Calculated properties

| Crystal | Symmetry | Case | Functional | Remark | Result |
|---|---|---|---|---|---|
| 4H-SiC substrate with its polar faces covered by nitrided SiO2 | - | O atom (bonded to 2 Si at 1.61 to 1.68 Å with an angle of 125°; 2.5 Å from the defect's centre; 0.9 Å into the amorphous SiO2 from the interface at the Si face (0001) of 4H-SiC) at an O vacancy with added H (charge +1; 0.8 Å into the amorphous SiO2 from the interface at the Si face (0001) of 4H-SiC) in a stack | PBEsol ΔSCF on HSE06 geometries | atoms' shifts narrowly missed their lab check; one small model of the interface; a lower structure may be missing | O 1s binding energy shift with respect to the same atom without the defect 0.97 eV; initial-state O 1s binding energy shift relative to the same atom in the defect-free structure 1.09 eV; O 1s chemical shift due to final-state effects, relative to the same atom in the defect-free system -0.12 eV |
| clean Al(111) | - | O atom (bonded to C; one of 2 alike) of intact adsorbed CoCp(CO)2, surface concentration Γ = 0.91 nm⁻² | RPBE ΔSCF on r2SCAN+rVV10 geometries | not checked against measurements; partly dissociated, with a bond stretched by over 18% | E_B(O 1s) plus adsorbate-free surface work function, minus E_B of O bonded to C in gaseous CoCp(CO)2 -2.47 eV |
| monoclinic HfO2(001) on amorphous SiO2 | - | O atom (bonded to 4 Hf at 2.11 to 2.36 Å; 2.3 Å from the defect's centre; 5.2 Å into the monoclinic HfO2 from the interface) at an O vacancy (charge +1; spin moment 1 μB; 5.9 Å into the monoclinic HfO2 from the interface) in a stack | HSE06 ΔSCF | atoms' shifts narrowly missed their lab check; one small model of the interface; the mean of any spin-split line | O 1s binding energy shift with respect to the same atom without the defect 0.48 eV |
| SiO2 on strain-free, (001)-oriented Si0.75Ge0.25 | - | O atom (bonded to 2 Si at 1.60 to 1.63 Å with an angle of 133°; 3.3 Å from the defect's centre; 1.3 Å into the amorphous SiO2 from the interface) at a Ge dangling bond (backed by three Si) (charge 0; spin moment 1 μB; 0.6 Å into the Si0.75Ge0.25 from the interface) in a stack | r2SCAN ΔSCF on HSE06 geometries | atoms' shifts narrowly missed their lab check; one small model of the interface; the alloy is an ordered stand-in; the mean of any spin-split line | O 1s binding energy shift with respect to the same atom without the defect -0.05 eV |
| m-HfO2(010) clad between Pt(111) electrode layers | - | O atom (bonded to 1 Si at 1.68 Å and 2 Hf at 2.06 to 2.17 Å; bonded to the added Si; 3.9 Å into the monoclinic HfO2(010) from the electrode's outer plane) at Si on Hf's site (3.2 Å into the monoclinic HfO2(010) from the electrode's outer plane) in a stack | LAK ΔSCF on r2SCAN geometries | atoms' shifts narrowly missed their lab check; one small model of the interface; atoms move off their sites | O 1s binding energy shift with respect to the same atom without the defect 1.07 eV |
| hydroxyl-covered hexagonal La2O3(0001) bearing 10.0 OH groups per square nanometer | - | surface O atom (bonded to O and 3 La; 2.7 Å below the adsorbate-free surface's top heavy atom) beside reacted XeF2 (split into Xe (with no bond to the surface) and 2 × F (on La)), surface concentration Γ = 0.83 nm⁻² | r2SCAN ΔSCF on r2SCAN+rVV10 geometries | its lab check passed, but had no case like this; one of several forms of this termination; the surface is metastable, as it has a lower form; the substrate's O line converged slowly; other products may be lower; a little less sure, as it converged slowly | O 1s CLS relative to the substrate component 2.91 eV; core-hole screening contribution to the O 1s BE shift relative to the substrate signal 0.45 eV |
| bare GaN (10-10) substrate | - | O atom (in HO2; bonded to H and O, and to Ga of the surface; donating an H bond to N) of reacted H2O2 (split into HO2 (on Ga) and H (on N)), surface concentration Γ = 1.01 nm⁻² | HSE06 ΔSCF on r2SCAN+rVV10 geometries | not checked against measurements; other products may be lower; less sure, as electrons probably drifted into a level that the hole pulls down | BE(O 1s) − BE(O 1s of O bonded to H and O in gaseous H2O2) -2.19 eV |
| O-precovered Ru(0001) (0.25 ML, hcp sites, 2×2) | - | O atom (bonded to H and C; donating an H bond to O) of intact adsorbed 2,2,6,6-tetramethyl-3,5-heptanedione (enol), surface concentration Γ = 0.57 nm⁻² | PBEsol ΔSCF on r2SCAN+rVV10 geometries | not checked against measurements | core-level O 1s binding-energy shift (relative to O bonded to H and C in gaseous Hthd, after adding the adsorbate-free surface's work function) -0.38 eV |
| amorphous oxide of Ga and Zn in the atomic ratio 1:1 | - | random atom, defect-free | LAK ΔSCF on r2SCAN geometries | not checked against measurements; a learned potential made the glass | average O 1s chemical shift for oxygen bonded to 3 Ga (5 sites, relative to the mean oxygen binding energy in the defect-free film) 0.24 eV; site-averaged oxygen 1s core-electron binding energy shift (ΔCEBE) for the 12 sites bonded to 1 gallium and 2 zinc atoms, relative to the oxygen mean in the defect-free film -0.29 eV; site-averaged oxygen 1s core-electron binding energy shift (ΔCEBE) for the 12 sites bonded to 1 gallium and 3 zinc atoms, relative to the oxygen mean in the defect-free film 0.01 eV; Zn 2p core-level shift (CLS) averaged over 16 sites and referenced to the mean Zn binding energy in the defect-free film 0.13 eV; Zn 2p chemical shift with respect to the average Zn 2p binding energy in the defect-free film, lowest of 16 sites -0.54 eV; Zn 2p chemical shift with respect to the average Zn 2p binding energy in the defect-free film, highest of 16 sites 1.05 eV |
| amorphous Hf0.5Zr0.5O2 on amorphous SiO2 | - | O atom (bonded to 1 Si at 1.61 Å and 1 Zr at 1.94 Å with an angle of 136°; 2.8 Å from the defect's centre; 0.4 Å into the amorphous SiO2 from the interface) at an O vacancy (charge 0; 0.3 Å into the amorphous Hf0.5Zr0.5O2 from the interface) in a stack | r2SCAN ΔSCF on HSE06 geometries | atoms' shifts narrowly missed their lab check; one small model of the interface; includes this model's interface dipole | O 1s core-level shift with respect to the mean binding energy in the interior of a-Hf0.5Zr0.5O2 without the defect 0.18 eV |
| clean Rh(111) | - | O atom (in CH2O; bonded to C, and to 2 Rh of the surface) of the adsorbed product of the step OMe* → H2C=O* + H* (earlier: OMe is adsorbed alone), surface concentration Γ = 1.01 nm⁻² | PBEsol ΔSCF on r2SCAN+rVV10 geometries | not checked against measurements; the product may have lower forms | core-level O 1s binding-energy shift (relative to O bonded to H and C in gaseous MeOH, after adding the adsorbate-free surface's work function) -3.15 eV |
| AlN(0001), with NH2 on three in four of the top Al atoms and NH3 on the rest | - | O atom (in CO2; bonded to C; accepting an H bond from N) of reacted CO2 (turned into CH2NO2 (with NH2 from the slab, on Al)), coverage 1.00 per nm² | r2SCAN ΔSCF on r2SCAN+rVV10 geometries | not checked against measurements; the slab has an unscreened polarization field; other products may be lower | O 1s core-electron binding energy shift (ΔCEBE) relative to O bound to C in an isolated CO2 molecule -5.99 eV; ΔBE_initial(O 1s) vs. O bonded to C in CO2(g) -3.61 eV; final-state contribution to the O 1s core-level shift relative to O bonded to C in gas-phase CO2 -2.38 eV |
| hydroxylated β-Ga2O3(010) (5.8 terminal OH/nm², 5.8 bridging OH/nm²) | - | O atom (bonded to O and Ga of the surface; accepting an H bond from O) of reacted atomic O (turned into HO2 (with OH from the slab, on Ga)), surface concentration Γ = 0.73 nm⁻² | r2SCAN ΔSCF on r2SCAN+rVV10 geometries | not checked against measurements; other products may be lower; less sure, as electrons probably drifted into a level that the hole pulls down | ΔE_B(O 1s) relative to O bound to 2 H in H2O(g) -2.48 eV; O 1s final-state shift (screening part only) vs. O bonded to 2 H in H2O(g) -3.39 eV |
| amorphous oxide of In and Zn in the atomic ratio 5:1 | - | O atom (of a hydroxyl; neighbours Zn at 2.04 Å (which has 4 O), In at 2.25 Å (6 O), In at 2.37 Å (6 O); H at 0.969 Å; 0.97 Å from the defect) at interstitial H (charge +1; as a hydroxyl; nearest metals Zn at 2.3 Å, Zn at 2.3 Å, In at 2.5 Å, In at 2.6 Å and In at 2.7 Å) | r2SCAN ΔSCF | a learned potential made the glass; without the cell's charged background, about 0.2 eV higher per unit of positive charge | O 1s BE shift vs. mean O BE of the defect-free film 1.72 eV |
| monoclinic HfO2 | P21/c, monoclinic | pair made of a Ba substitutional on Hf and a N substitutional on O, charge +3, on the O site with 3 Hf at 2.04 to 2.14 Å, atom: O with 1 N at 1.26 Å, 2 Hf at 2.21 to 2.66 Å and 1 Ba at 2.50 Å, 1.3 Å from the defect | PBEsol ΔSCF on r2SCAN geometries | such values missed their lab check; less sure, as charge may have moved towards the hole | O 1s binding energy shift with respect to the corresponding site in the pristine bulk 4.27 eV; O 1s BE shift referenced to the mean over O sites in the pristine host 4.03 eV |
| ZrSiO4 | I41/amd | La on Zr's site next to P on Si's site, charge -2, atom: O with 1 P at 1.57 Å, 1 Zr at 2.25 Å and 1 La at 2.35 Å, 1.5 Å from the defect | HSE06 ΔSCF on r2SCAN geometries | such values missed their lab check | O 1s binding energy shift with respect to the pristine bulk -0.49 eV |
| Al2O3/GaN(0001) | - | O atom (bonded to 3 Al at 1.84 to 1.95 Å; 2.7 Å from the defect's centre; 3.2 Å into the amorphous Al2O3 from the interface at the Ga face (0001) of GaN) at an O vacancy (charge +2; 1.1 Å into the amorphous Al2O3 from the interface at the Ga face (0001) of GaN) in a stack | HSE06 ΔSCF | atoms' shifts narrowly missed their lab check; one small model of the interface; the glass has partly ordered; includes a wider rearrangement of the stack | O 1s binding energy shift with respect to the same atom without the defect 0.74 eV |
| amorphous InGaZnO4 (cooled at 3 K/ps) | - | O atom (neighbours Ga at 1.84 Å (which has 4 O), Zn at 1.94 Å (3 O), In at 2.19 Å (5 O), In at 2.50 Å (5 O); H at 2.25 Å; 2.25 Å from the defect) at an O vacancy holding one H (charge -1; as H on metal; the missing O was bonded to 2 In and 1 Zn; nearest metals In at 1.8 Å, In at 1.9 Å, Zn at 2.2 Å, Ga at 3.3 Å and Zn at 3.5 Å) | r2SCAN ΔSCF | not checked against measurements; a learned potential made the glass; it may ionize in a larger cell; metals trap two of the electrons, and in HSE06 such forms are almost never as stable as charge +1; without the cell's charged background, about 0.2 eV higher per unit of positive charge | O 1s BE shift vs. mean O BE of the defect-free film -0.24 eV |
| amorphous Ta2O5 capacitor with TiN(001) electrodes and 5.2 excess O atoms per nm² | - | O atom (bonded to 1 H at 0.97 Å, 1 Ti at 2.06 Å and 1 Ta at 2.13 Å; bonded to the added H; 2.0 Å into the amorphous Ta2O5 from the electrode's outer plane) at interstitial H (2.4 Å into the amorphous Ta2O5 from the electrode's outer plane) in a stack | r2SCAN ΔSCF | atoms' shifts narrowly missed their lab check; one small model of the interface | O 1s binding energy shift with respect to the same atom without the defect 1.82 eV |
| amorphous oxide of Ga and Zn in the atomic ratio 1:5 | - | O atom (of a hydroxyl; neighbours Ga at 1.84 Å (which has 4 O), Zn at 2.03 Å (4 O); H at 0.987 Å; 0.99 Å from the defect) at interstitial H (charge +1; as a hydroxyl; nearest metals Zn at 2.3 Å, Zn at 2.4 Å, Zn at 2.4 Å, Ga at 2.6 Å and Zn at 3.1 Å) | r2SCAN ΔSCF | a learned potential made the glass; includes a lasting rearrangement of the glass; without the cell's charged background, about 0.2 eV higher per unit of positive charge | O 1s BE shift vs. mean O BE of the defect-free film 1.18 eV |
| Hf0.5Zr0.5O2/SiO2/(001) Si heterostructure | - | O atom (bonded to 2 Si at 1.63 Å with an angle of 169°; 4.6 Å from the defect's centre; 0.2 Å into the Si from the Si/SiO2 interface at the channel's lower face) at an O vacancy (charge 0; 2.3 Å into the amorphous SiO2 from the SiO2/Hf0.5Zr0.5O2 interface nearest the channel's lower face) in a stack | r2SCAN ΔSCF on HSE06 geometries | atoms' shifts narrowly missed their lab check; one small model of the interface; includes a wider rearrangement of the stack; includes this model's interface dipole | O 1s binding energy shift with respect to the average peak position within the amorphous SiO2 on top of the channel without the defect -1.12 eV |
| amorphous indium gallium zinc oxide with an atomic ratio of In:Ga:Zn = 1:1:4 | - | O atom (of a hydroxyl; neighbours Zn at 2.04 Å (which has 4 O), Ga at 2.07 Å (5 O), Zn at 2.31 Å (4 O); H at 0.988 Å; 0.99 Å from the defect) at interstitial H (charge -1; as a hydroxyl; nearest metals Zn at 2.4 Å, Ga at 2.6 Å, Zn at 2.6 Å, Ga at 2.7 Å and Zn at 2.8 Å) | LAK ΔSCF on r2SCAN geometries | a learned potential made the glass; the structure isn't a minimum in HSE06; it may ionize in a larger cell; metals trap two of the electrons, and in HSE06 such forms are almost never as stable as charge +1; includes a lasting rearrangement of the glass; without the cell's charged background, about 0.2 eV higher per unit of positive charge | O 1s BE shift vs. mean O BE of the defect-free film 0.52 eV |
| amorphous oxide of In and Zn in the atomic ratio 1:1 | - | O atom (neighbours Zn at 1.95 Å (which has 4 O), In at 2.07 Å (5 O), In at 2.14 Å (6 O), In at 2.25 Å (5 O); 2.55 Å from the defect) at an O vacancy (charge 0; the missing O was bonded to 3 In and 1 Zn; nearest metals Zn at 1.6 Å, In at 2.0 Å, In at 2.0 Å, In at 2.9 Å and In at 3.1 Å) | HSE06 ΔSCF on r2SCAN geometries | not checked against measurements; a learned potential made the glass | O 1s BE shift vs. mean O BE of the defect-free film 0.10 eV |
| non-crystalline HfO2 layer over a non-crystalline In3GaZn2O8 underlayer | - | O atom (bonded to 1 Zn at 1.94 Å and 2 Hf at 2.03 to 2.15 Å; 0.1 Å into the amorphous HfO2 from the interface) in a stack | PBEsol ΔSCF on HSE06 geometries | atoms' shifts narrowly missed their lab check; one small model of the interface | O 1s core-level shift with respect to the mean binding energy in the a-HfO2 interior -0.02 eV; initial-state O 1s core-level shift with respect to the average line position inside the a-HfO2 0.10 eV; O 1s binding-energy shift due to final-state effects (reference: average line inside the amorphous HfO2 film) -0.12 eV |